Calculated properties

[DFT-PBEsol] HfTiZr4Ga4 in P4/m: formation energy referenced to the P4/mbm phases of HfZr2Ga2 and TiZr2Ga2 = 2.577 meV atom⁻¹, VRH Poisson's ratio = 0.244, aggregate compressional wave velocity V_P = 5.424 km s⁻¹, aggregate shear-wave velocity V_S = 3.155 km s⁻¹, θ_D from the mean sound velocity = 392.1 K